ordered Cd<sub>0.25</sub>Zn<sub>0.75</sub>S<sub>0.25</sub>Se<sub>0.75</sub> [R3m] by PET-OMAD-S+D3(BJ) (machine-learned potential) → formation energy per atom -0.62 eV atom⁻¹
SbBP<sub>2</sub> [P-4m2] by LDA → formation energy per atom 0.15 eV atom⁻¹
Li<sub>2</sub>HfMoO<sub>6</sub> [R3] by AM05 → formation energy per atom -2.49 eV atom⁻¹
ZnPbPAs [P3m1] by LDA → formation energy per atom 0.00 eV atom⁻¹
Hf<sub>2</sub>SnO<sub>6</sub> [P-3m1] by SevenNet-0 (machine-learned potential) → formation energy per atom -2.82 eV atom⁻¹
YPb<sub>2</sub> [Cmce] by SevenNet-0 (machine-learned potential) → formation energy per atom -0.36 eV atom⁻¹; vs lab value: YPb2 (phase not stated): formation enthalpy -111.7 kJ/mol, or -0.3859 eV/atom (direct isoperibol calorimetry)
IrNi<sub>2</sub>GeSi<sub>2</sub> [Pm] by vdW-DF-cx → formation energy per atom -0.39 eV atom⁻¹
HgBeS<sub>2</sub> [P3m1] by LDA → formation energy per atom -0.68 eV atom⁻¹
Au<sub>3</sub>Si [Fm-3m] by r²SCAN → formation energy per atom 0.24 eV atom⁻¹
ordered NbAs<sub>0.5</sub>P<sub>0.5</sub> [P1] by LDA (remark: doubtful: it includes the strain energy of another functional's geometry) → formation energy per atom -0.93 eV atom⁻¹
ordered Cd<sub>0.5</sub>Zn<sub>0.5</sub>Se [P3m1] by MACE-MPA-0 (machine-learned potential) → formation energy per atom -0.66 eV atom⁻¹
HfTiGe2Si2 [F222] by PBE → formation energy per atom -0.44 eV atom⁻¹
Cs<sub>2</sub>VPbCl<sub>6</sub> [Fm-3m] by revPBE → formation energy per atom -1.76 eV atom⁻¹
Ga<sub>2</sub>AlN<sub>3</sub> [R3] by PET-OMat-S+D3(BJ) (machine-learned potential) → formation energy per atom -0.93 eV atom⁻¹
Mn<sub>3</sub>SnC [Pm-3m] by optB86b-vdW → formation energy per atom -0.09 eV atom⁻¹
Ba<sub>2</sub>GeVS<sub>6</sub> [P-3m1] by PBE (remark: doubtful: it includes the strain energy of another functional's geometry) → formation energy per atom -1.11 eV atom⁻¹
CdSnI<sub>4</sub> [C2/m] by rev-vdW-DF2 → formation energy per atom -0.83 eV atom⁻¹
Tl4As3 [R-3m] by PET-OMat-S (machine-learned potential) → formation energy per atom 0.17 eV atom⁻¹
ordered PbS<sub>0.25</sub>Se<sub>0.75</sub> [Pmm2], started as Pmm2 by r2SCAN+rVV10 → formation energy per atom -0.68 eV atom⁻¹
C<sub>3</sub>Sn [P-4m2] by PBE → formation energy per atom 1.45 eV atom⁻¹
HfNbN2 [Pmmn] by PBE → formation energy per atom -1.43 eV atom⁻¹
Fe<sub>3</sub>Co<sub>2</sub>Mn [P-3m1] by PBEsol → formation energy per atom 0.05 eV atom⁻¹
BAl6PAs6 [Imm2] by r²SCAN (remark: doubtful: it includes the strain energy of another functional's geometry) → formation energy per atom -0.47 eV atom⁻¹
NaVSeS [P-6m2] by MS2 (remark: doubtful: it includes the strain energy of another functional's geometry) → formation energy per atom -1.01 eV atom⁻¹